Simulation summary

Within r²SCAN+D4, SbOCl9 in R3, rhombohedral is found to have a mass density of 2.59 g/cc and an energy relative to competing phases of 166 meV per atom.